Within HSE06+D3(BJ), CdHgTe2 (P21/c) is found to have a theoretical smallest direct gap of 1.227 eV and a hole conductivity effective mass (directional harmonic mean) of 0.272 mₑ.

the FeRhPdZn (110) surface (#216) (8.4 Å thick film) was studied in DFT (r2SCAN), where its density of electronic states g(E) within roughly 0.2 eV on either side of the Fermi level equals 0.459 states/eV per atom and its largest atomic spin magnetic moment equals 3.498 μB.

the KGeVCl6 (11-20) surface (#149) (6.5 Å thick film) was studied in DFT (r2SCAN), where its surface energy σ equals 0.1 J/m2.

Within DFT (r2SCAN), Hg at the Zn position (HgZn) in La2Ir4ZnGe3 (#115) (substituted fraction x = 1/4) is found to have a unit cell dimension a of 4.252 Å, a c of 10.40 Å, a mean dopant–neighbour distance over the 4 closest atoms of 2.661 Å and a volume change per atom of 1.012 %.

the Mn2Te3 (10-11) surface (#193) (8.1 Å thick film) was studied in DFT (r2SCAN), where its net magnetic moment μ equals 1.4 μ_B/atom.

CdZn4Se2Te3 (Cm) was studied in DFT-PBEsol, where its hole conductivity effective mass (directional harmonic mean) equals 0.182 mₑ.

the RuCuGa2 (110) surface (#123) (8.8 Å thick film) was studied in LDA (VWN), where its density of electronic states g(E) within roughly 0.2 eV on either side of the Fermi level equals 0.490 states/eV per atom.

Sb at the N position (SbN) (site 2 of 2) in phenacite-type germanium nitride (substituted fraction x = 1/16) was studied in hybrid DFT (HSE06), where its theoretical largest energy gap near the Fermi level equals 1.061 eV.

Zr5MoRh4 (#123) was studied in vdW-DF2, where its density of electronic states g(E) within roughly 0.2 eV on either side of the Fermi level equals 0.813 states/eV per atom.

Within hybrid DFT (HSE06), ZrNbB2 (#38) is found to have a density of electronic states g(E) within roughly 0.4 eV on either side of the Fermi level of 0.287 states/eV per atom.

La2Rh2Au (#127) was studied in r2SCAN+D3(BJ), where its density of electronic states g(E) within roughly 0.2 eV on either side of the Fermi level equals 0.579 states/eV per atom.

Within HISS, CrNi3Mo4B4 (#39) is found to have a density of electronic states g(E) within roughly 0.4 eV on either side of the Fermi level of 0.397 states/eV per atom.

Within DFT-PBEsol, La3Pt4Ge2 (#12) is found to have a theoretical band gap of 0.0 eV.

LaCoRhPt3 (#74) was studied in DFT-PBEsol (remark: not the ground state), where its formation energy per atom equals -0.5 eV per atom.

Within r2SCAN+D4, the (101) surface of Ca3Al2O6 (I4/mmm) (10.8 Å film) is found to have an electron affinity χ of 1.7 eV.

the alumina (10-10) surface (#194) (7.8 Å thick film) was studied in DFT-PBEsol, where its surface energy σ equals 1.5 J/m2. In the lab, Al2O3 (phase not stated) shows a mean surface energy of 0.905 J/m² (polycrystal).

A neutral Cd self-interstitial (Cd_i) in Mg2Cd2Se3Te (#8) (32-atom supercell, referenced to the pure elements) was studied in PET-OMat-S (machine-learned potential), where its formation enthalpy equals 2.0 eV.

W substituting for Mo in VMoO5 (P4/n) (1 in 4) was studied in DFT (r2SCAN) (remark: doubtful), where its substitutional energy equals -0.7 eV.

Within DFT (r2SCAN), the (100) surface of Cu2HfS3 (P21/m) (18.1 Å film) is found to have a surface energy σ of 0.3 J/m2.

FeTa2O6 (C2/m) was studied in DFT (r2SCAN), where its largest atomic spin magnetic moment equals 3.654 μB. Experimentally, FeTa2O6 (P42/mnm) has an ordered moment of 4.08 μB (for Fe).

In at the Nb position (InNb) in Nb3Te4 (#176) (substituted fraction x = 1/18) was studied in TM (remark: doubtful: it includes the strain energy of another functional's geometry), where its substitutional energy equals 2.3 eV.

The (110) surface of SrRh2SiGe (P4/nmm) (4.2 Å film) was studied in DFT-PBEsol, where its surface energy σ equals 1.2 J/m2.

Within DFT (r2SCAN), Na at the Sr position (NaSr) in SrGaSi (#109) (substituted fraction x = 1/10) is found to have a density of electronic states g(E) within roughly 0.4 eV on either side of the Fermi level of 0.401 states/eV per atom.

the MgNiIn (010) surface (#62) (10.7 Å thick film) was studied in hybrid DFT (HSE06), where its theoretical band gap equals 0.0 eV.

A neutral B interstitial in Nb4Ir3Rh (Pmmm) (32-atom cell, from the pure elements) was studied in hybrid DFT (HSE06) (remark: doubtful: it includes the strain energy of another functional's geometry), where its formation enthalpy equals -0.3 eV.

Within HSE06+D3, a freestanding sheet of SbSeCl (#12) (layer number N = 1) is found to have a mean nearest-neighbour distance of 2.655 Å, a vertical distance between the top and bottom atoms of 3.385 Å, a unit cell dimension a of 3.947 Å and a b-axis length of 13.70 Å.

Within r2SCAN+rVV10, the (101) surface of Ti4CoGe3 (I4/mcm) (4.4 Å film) (remark: doubtful: it includes the strain energy of another functional's geometry) is found to have a surface energy σ of 2.0 J/m2.

Within rev-vdW-DF2, the double perovskite Sr2YSbO6 (010) surface (5.9 Å thick film) is found to have a theoretical band gap of 2.3 eV.

Within DFT-PBEsol, Cu at the Pd position (CuPd) in Mg2PdO4 (#65) (substituted fraction x = 1/4) is found to have a theoretical E_LUMO − E_HOMO of 0.192 eV.

Within DFT (r2SCAN), B4PAsSb2 (R3m) is found to have a formation energy per atom of 0.1 eV per atom.

Within DFT-PBEsol, the KTiS2 (11-20) surface (#160) (7.1 Å thick film) is found to have an E_vac − E_F of 2.2 eV.

Within SevenNet-l3i5 (machine-learned potential), the V5Pd (100) surface (#12) (17.7 Å thick film) is found to have a surface energy σ of 2.9 J/m2.